MS0 run on Ca4AsPF2 (Pmm2) finished: hole mass (harmonic mean over directions) = 0.396 m_e
PBEsol run on CaGa2S2Te2 (C2) finished: hole mass (harmonic mean over directions) = 0.415 m_e, shear modulus (Hill average) = 13.95 GPa, Young's modulus (Hill average) = 36.32 GPa, Poisson's ratio (Hill average) = 0.302, longitudinal speed of sound in a polycrystal = 3.415 km/s
r2SCAN+SOC run on Be2CdZn2Te5 (beryllium cadmium zinc telluride) (R3m) finished: hole mass (harmonic mean over directions) = 0.314 m_e
r2SCAN+D3(BJ) run on Li4NI (P4/nmm) finished: hole mass (harmonic mean over directions) = 1.011 m_e
mBEEF run on Zn3BeSeTe3 (Amm2) finished: hole mass (harmonic mean over directions) = 0.279 m_e
EV93 run on SrCaBi4O8 (Cm) (remark: doubtful) finished: hole mass (harmonic mean over directions) = 2.036 m_e
PBEsol run on Pb2HgSn3Se6 (lead mercury tin selenide) (C2/m) (remark: doubtful: the gap is so narrow that the bands may be inverted) finished: hole mass (harmonic mean over directions) = 0.313 m_e
WC run on AuSr2O2Cl (R-3m) (remark: doubtful) finished: hole mass (harmonic mean over directions) = 5.686 m_e